Computed values

We ran r²SCAN on a Ga dopant on a Si site neighboring H in an interstitial position in quartz (silicon(IV) oxide) (space group P3221) (charge 0) (remark: such values missed their lab check) and found that its Si 2p binding energy shift relative to defect-free bulk in the initial-state approximation (single atom 3.8 Å from the defect centre) is -0.45 eV, its initial-state Si 2p core-level binding-energy shift relative to the perfect crystal (single atom 3.9 Å from the defect center, lower value of the 2 inequivalent sites at that distance) is 0.19 eV and its Si 2p BE(defective) − BE(pristine), initial state only, single atom, higher-valued of 2 kinds of site at 3.9 Å from the defect centre is 0.27 eV. We ran r2SCAN on r2SCAN+rVV10 geometries on the reaction Si-CH3 + HCl → Si-Cl + CH4 of one molecule with one Si-CH3 bond in porous organosilicate glass (SiCOH) with two methyl groups to three Si (modelled as Si27C18O45H54) (at one 1.84 Å bond picked for a low transition state, with the attacked Si bonded to O at 1.62, O at 1.62, O at 1.63 and C at 1.84 Å, and the leaving C to 3 H and 1 Si at angles of 111°, 111° and 112° to the bond) (remark: barely checked against measurements; the glass is a bond-switching model; probably about 0.2 eV too low, to judge by coupled cluster on molecules) and found that its transition state energy ETS (referenced to the free gas and pristine glass) is 1.65 eV and its E_act with respect to the molecule's most favorable state next to the bond is 1.89 eV. We ran ωB97M-V//ωB97X-D3(BJ) on the gas-phase protolysis MoOCl4 + HI → MoOCl3I + HCl (remark: this method missed its lab check on transition metals' reaction enthalpies) and found that its ΔH of reaction at 298 K is 1.8 kJ mol⁻¹, its molar Gibbs energy change on reaction at 100 °C and a pressure of 1 bar is -2.6 kJ mol⁻¹, its molar Gibbs energy change on reaction at 200 °C and a pressure of 1 bar is -3.5 kJ mol⁻¹, its molar Gibbs energy change on reaction at 300 °C and a pressure of 1 bar is -4.4 kJ mol⁻¹ and its molar Gibbs energy change on reaction at 400 °C and a pressure of 1 bar is -5.3 kJ mol⁻¹. When H at the Σ13 (431)[-111] symmetric tilt grain boundary in bcc Mo (one solute atom per 1.01 nm²) is calculated with GGA-PBEsol (remark: the same calculation in r2SCAN missed its lab check), the minimum segregation energy over all sites, relative to an interstitial site in bulk Mo (negative if bound) is -0.82 eV. We ran rev-vdW-DF2//r2SCAN+rVV10 on the reaction PH3(g) → PH2* + H* (dissociative adsorption) at the two atoms of one dimer (bare Si and bare Si) on clean Si(001) 2×1 surface, four-dimer cell (1.18 nm² cell) (remark: r2SCAN+rVV10 missed its lab check on barriers) and found that its activation barrier relative to the adsorbed state is 0.69 eV, its transition-state energy relative to the separated reactants is -0.45 eV and its reverse barrier is 1.71 eV. We ran PBEsol ΔSCF on r2SCAN+rVV10 geometries on an O atom (in CH3O3S; bonded to S, and to Zr of the surface; one of 2 alike) of reacted MeSO3H (split into CH3O3S (on Zr) and H (on O)) on hydroxylated monoclinic ZrO2 (-111) facet with 4.5 μ-OH groups per nm² (coverage 0.75 per nm²) (remark: its lab check passed, but had no case like this; other products may be lower) and found that its O 1s BE (vs. E_vac of the adsorbate-free surface, one-point calibration to experiment) is 537.17 eV and its O 1s CLS relative to the substrate component is 2.34 eV. We ran r²SCAN on Si- and Sn-codoped o-HfO2 (Pca2₁), Si at 3.12% and Sn at 3.12% of the cation sublattice (stress-free, one quasi-random Hf30SiSnO64 cell) (remark: not checked against measurements) and found that its a lattice parameter is 5.276 Å, its unit-cell parameter b is 5.015 Å and its lattice constant c is 5.048 Å. We ran r2SCAN+rVV10//rev-vdW-DF2 on C2 on CN-precovered Ru(0001) (3.9 CN/nm²) (1.02 nm² cell) (remark: the same calculation in rev-vdW-DF2 missed its lab check on clean surfaces) and found that its E_f (vs. CH4(g), H2(g)) is 3.89 eV and its shift in adsorption energy vs. the clean surface (positive if weaker) is 0.75 eV. When the elementary step TiNCl2* → TiNCl* + Cl* at the N/Ti-terminated (100) surface of TiN is calculated with optB88-vdW//rev-vdW-DF2 (remark: the same calculation in rev-vdW-DF2 missed its lab check), the intrinsic activation energy of the surface step, from the adsorbed reactant is 1.46 eV. When the gas-phase electron-impact dissociative ionization NBr + e⁻ → N⁺ + Br + 2e⁻ is calculated with r2SCAN-D4//ωB97X-D3(BJ) (remark: not checked against measurements), the reaction threshold energy from thermochemistry at 0 K is 17.22 eV. We ran GGA-PBEsol on Al2O3 (space group R-3c) (corundum-type structure, in biaxial tension in (11-20), equal strains in the plane, free along its normal) (remark: past the first instability in r2SCAN) and found that its in-plane Cauchy stress (σ1 + σ2)/2 under 10% biaxial strain is 30.9 GPa, its in-plane Cauchy stress (σ1 + σ2)/2 under 12% biaxial strain is 31.7 GPa, its in-plane Cauchy stress (σ1 + σ2)/2 under 14% biaxial strain is 31.4 GPa and its in-plane Cauchy stress (σ1 + σ2)/2 under 16% biaxial strain is 29.7 GPa. When the reaction Zn* + F* + Sn(acac)2(g) → Zn(acac)* + SnF(acac)(g) at the added Zn atom (originally bonded to 5 F) on ZnF2(110) surface with one added formula unit of ZnF2 (1.65 nm² cell) is calculated with RPBE//r2SCAN+rVV10 (remark: not checked against measurements), the ΔE_rxn for the ligand-uptake step is -0.89 eV. We ran RPBE on the Σ61 (650)[001] symmetric tilt grain boundary in fcc Cu (remark: the same calculation in r2SCAN missed its lab check; a lower structure may exist; may depend on the cell's size) and found that its specific grain boundary energy is 0.416 J/m^2. When an O atom (neighbours Ga at 1.82 Å (which has 4 O), Ga at 1.85 Å (4 O), In at 2.07 Å (5 O); 2.33 Å from the defect) at an O vacancy (charge +2; the missing O was bonded to 2 In, 1 Ga and 1 Zn; nearest metals Ga at 2.0 Å, In at 2.1 Å, In at 2.5 Å, Zn at 2.6 Å and Zn at 3.2 Å) in a-InGaZnO (In:Ga:Zn = 4:2:3) is calculated with HSE06 on r2SCAN geometries (remark: such values missed their lab check; a learned potential made the glass), the electric quadrupole coupling constant C_Q of the O-17 nucleus is 4.86 MHz and the asymmetry parameter η of the electric field gradient tensor is 0.58. When the gas-phase reaction MoCl3⁻ → MoCl2⁻ + Cl is calculated with ωB97M-V//ωB97X-D3(BJ) (remark: not checked against measurements), the E_diss at 0 K is 4.10 eV. When H interstitial in an Mo(110)-electroded amorphous Al2O3 stack (1.3 Å from the electrode's outer plane at interface 1, 8.9×10¹³ per cm²) is calculated with HSE (remark: one site in one model; not checked against measurements), the E_f(EF,electrode) relative to molecular H2 is -0.66 eV. We ran PBEsol on r2SCAN geometries on solute Fe atoms in nickel monoaluminide (space group Pm-3m) (rich limits set by the pure elements or spontaneous vacancies, ignoring other compounds) (remark: the same calculation in r2SCAN missed its lab check; this route is in doubt) and found that its equilibrium activation energy Q for diffusion via Ni vacancies in the Ni-rich limit, measured from its lowest-energy site is 4.48 eV and its equilibrium activation energy for diffusion by the Ni vacancy mechanism, relative to its most stable site (Al-rich limit) is 2.92 eV. When titanium diarsenide (space group Pnnm) (r2SCAN structure, axes c < a < b) is calculated with r2SCAN + Boltzmann transport with a constant mean free path (remark: this method missed its lab check; so anisotropic that a polycrystal's value can lie far from the mean), the ordinary Hall coefficient R0 at 295 K in a weak field parallel to a (negative for electron-like carriers) is -5.35 ×10⁻¹⁰ m³/C, the ordinary Hall coefficient for B ∥ b and ωcτ ≪ 1 at 295 K (RH < 0 for electrons) is -0.846 ×10⁻¹⁰ m³/C, the initial slope dρ_H/dB of the ordinary Hall resistivity at 295 K for B ∥ c (negative if electron-like) is -42.2 ×10⁻¹⁰ m³/C and the direction-averaged ordinary low-field Hall coefficient RH at 295 K (negative for electrons) is -16.1 ×10⁻¹⁰ m³/C. We ran r2SCAN+rVV10 on Hf0.5Zr0.5O2 in space group Pca2₁ (No. 29) (clamped to the polar phase's (111) plane at +2% biaxial strain, in its own lowest orientation, one quasi-random Hf16Zr16O64 cell) and found that its volume/cation is 34.28 Å^3 and its mean in-plane stress (tensile positive) is 6.8 GPa. When an O vacancy in amorphous InGaZnO4 of low density (4.75 g/cm³) (168-atom sample no. 1) is calculated with r²SCAN (remark: a learned potential made the glass; not checked against measurements), the arithmetic mean of the locally relaxed energies at all O sites, relative to the lowest-energy form found, at charge +2 is 1.59 eV and the standard deviation of the energy among all O sites at charge state +2 after local relaxation only is 0.66 eV. We ran scalar-relativistic r2SCAN on an isolated pair of neutral Al and Xe atoms (lowest electronic state found, spin-unrestricted) and found that its ⟨S²⟩ value at R = 2 Å is 0.77, its ⟨S²⟩ value at R = 2.2 Å is 0.77, its ⟨S²⟩ value at R = 2.4 Å is 0.77, its ⟨S²⟩ value at R = 2.6 Å is 0.77, its ⟨S²⟩ value at R = 2.8 Å is 0.76 and its ⟨S²⟩ value at R = 3 Å is 0.76. We ran DFT-LDA on ZB AlN containing 4.17% calcium and 4.17% hafnium (cation basis) (stress-free, one quasi-random Al44Ca2Hf2N48 cell) (remark: not checked against measurements) and found that its total energy difference with respect to the wurtzite phase is 68.4 meV per formula unit. We ran r²SCAN on a C dopant on a P site neighboring H in an interstitial position in zinc-blende indium monophosphide (space group F-43m) (charge 0, C3v symmetry, local vibrational mode: the highest of 4, mainly a stretch of C-H) and found that its KE(defect H)/KE(mode) is 0.93, its KE(defect C)/KE(mode) is 0.07 and its angle between ⟨111⟩ and the displacement of the defect H atom is 0 deg. We ran HSE on a F dopant on a C site neighboring the Si vacancy in 4H-carborundum (space group P63mc) (on the hexagonal site of C and the quasi-cubic site of Si, net spin 1 μB at charge 0 and 0 μB at charge -1) (remark: such energies were too low in their lab check) and found that its classical (Franck-Condon) emission energy for radiative electron capture at charge 0 is 0.71 eV, its E_abs for electron photoemission to the conduction band from q = -1 (vertical) is 1.46 eV, its Eem^vert (h⁺ capture, initial q = -1) is 1.69 eV and its vertical excitation energy from the VBM to the defect level, initial charge state 0 is 2.43 eV. We ran r2SCAN-D4//PBE0-D3(BJ) on the gas-phase reaction Rh(thd)(C2H4)2 → Rh(thd)(C2H4) + C2H4 (thd: 2,2,6,6-tetramethyl-3,5-heptanedionato) (remark: not checked against measurements) and found that its bond-breaking enthalpy at 298 K is 190.7 kJ mol⁻¹. When the reaction WI* → W* + I* on Si-terminated tetragonal WSi2(112) is calculated with RPBE//rev-vdW-DF2, the intrinsic activation energy of the surface step, from the adsorbed reactant is 1.70 eV. When NiAs-type RhBi (r2SCAN structure) is calculated with HSE06 + Boltzmann transport with a constant relaxation time (remark: the same calculation in r2SCAN missed its lab check on Hall coefficients for a constant mean free path; the lattice has imaginary phonons at 295 K in one or more functionals; the mean Hall coefficient's sign depends on the scattering that is assumed), the ordinary Hall coefficient R0 at 295 K in a weak field parallel to a (negative for electron-like carriers) is 0.450 ×10⁻¹⁰ m³/C, the initial slope dρ_H/dB of the ordinary Hall resistivity at 295 K for B ∥ c (negative if electron-like) is 0.932 ×10⁻¹⁰ m³/C and the direction-averaged ordinary low-field Hall coefficient RH at 295 K (negative for electrons) is 0.610 ×10⁻¹⁰ m³/C. We ran optB88-vdW//rev-vdW-DF2 on CH2C(O)O adsorbed on Pt(111) (remark: the same calculation in rev-vdW-DF2 missed its lab check) and found that its E_f [CH4(g)/H2O(g)/H2(g) reference] is 2.96 eV. When an F atom (in ClF, which has no bond to the surface; bonded to Cl; accepting an H bond from N) of reacted ClF3 (split into ClF2 (with no bond to the surface) and F (on N)) on β-Si3N4(0001) with 6.0 NH2 and 6.0 NH per nm² (coverage 0.67 per nm²) is calculated with PBEsol ΔSCF on r2SCAN+rVV10 geometries (remark: not checked against measurements; other products may be lower; less sure, as electrons probably drifted into a level that the hole pulls down), the F 1s binding energy shift relative to the average over inequivalent F atoms bonded to Cl in gas-phase ClF3 is -4.68 eV. We ran r²SCAN on interstitial H at the coincidence interface of RuAl(110) with Ti-terminated TiN(111) (most stable interstitial site, one solute atom per 1.64 nm², matched at 13:21 surface cells, rotated by 11.3°, TiN strained by 1.7% and -1.2%) (remark: not checked against measurements; an idealized interface, with no sites tried inside the TiN) and found that its ΔE_seg (bulk interstitial reference in RuAl, negative = segregation favored) is -0.63 eV. We ran ωB97X-D3(BJ) on gaseous SiCl2(SMe)⁻ (singlet, anion of: dichloro(methanethiolato)silicon) and found that its Si–Cl interatomic distance (central atom to ligand) is 2.204 Å, its r(Si-S) is 2.207 Å, its Cl–Si–Cl angle is 96 deg and its Cl–Si–S angle is 98 deg. We ran PBE0-D3(BJ)//ωB97X-D3(BJ) on the gas-phase dissociative ionization e⁻ + Hf(NMe2)2(OH)2 → Hf(NMe2)(OH)2 + NMe2⁺ + 2 e⁻ (remark: not checked against measurements; a ground state's spin is unsure; the ion is taken intact, though it has a lower isomer) and found that its reaction threshold energy from thermochemistry at 0 K is 12.48 eV.